{"formula": "interstitial H in amorphous InGaZnO4 of low density (5.24 g/cm³)", "case": "168-atom sample no. 7", "xc": "DD-PBE0", "remark": "a learned potential made the glass; not checked against measurements", "charge transition level ε(+1/-1) below the CBM using the lowest-energy site of each charge state (-1 state restricted to the hydride) [eV]": -0.22, "(+1/-1) charge transition level below the conduction band minimum, between the most stable site of each charge state [eV]": 0.36}